DFT results

| Crystal | Space group | System | Method | Remark | Classical electron capture barrier at charge 0 from the configuration coordinate diagram [eV] | Marcus barrier for conduction-band electron capture by the 0 charge state [eV] | Height of the crossing point above the initial-state minimum in the configuration coordinate diagram, hole capture at q = -1 [eV] | Hole capture barrier from Marcus theory (initial charge state -1) [eV] |
|---|---|---|---|---|---|---|---|---|
| orthorhombic hafnium(IV) oxide (HfO2) | Pca2_1 | N-for-O substitution (NO), 3-fold Hf-coordinated O site, mean distance 2.10 Å, total magnetic moment 1 μB for q = 0 and 0 μB for q = -1, metastable configuration for q = -1 | HISS | such barriers missed their lab check, and real ones can be far lower | 1.47 | 1.30 | 0.60 | 0.56 |